DFT results

* β-Ga1.25Al0.75O3/β-AlGaO3 heterojunction, pseudomorphic on β-Ga1.25Al0.75O3(010): a dielectric-dependent hybrid with spin–orbit coupling (remark: this method failed a lab check: barrier for holes) valence band step from β-AlGaO3 to β-Ga1.25Al0.75O3 0.0294 eV
* SrTi0.25Hf0.75O3/Pb0.5Ba0.5ZrO3 heterojunction, pseudomorphic on Ba0.5Sr0.5Zr0.75Sn0.25O3(001): a dielectric-dependent hybrid with spin–orbit coupling valence band step from Pb0.5Ba0.5ZrO3 to SrTi0.25Hf0.75O3 -0.723 eV, computed E_g(SrTi0.25Hf0.75O3) 4.72 eV, computed E_g(Pb0.5Ba0.5ZrO3) 4.31 eV
* MgSe/InP heterojunction, pseudomorphic on InP(110): HSE06 with spin–orbit coupling valence band step from InP to MgSe -1.38 eV, computed E_g(MgSe) 3.53 eV, computed E_g(InP) 1.38 eV
* In0.625Ga0.375P0.625Sb0.375/Mg0.1875Cd0.8125S heterojunction, pseudomorphic on AlAs0.5625Sb0.4375(110): HSE06 with spin–orbit coupling valence band step from Mg0.1875Cd0.8125S to In0.625Ga0.375P0.625Sb0.375 1.73 eV, computed E_g(In0.625Ga0.375P0.625Sb0.375) 0.895 eV, computed E_g(Mg0.1875Cd0.8125S) 2.40 eV